DFT results

According to r²SCAN, the (211) facet of cubic Ti6TlBi (space group Pm-3) has a workfunction of 3.7 eV.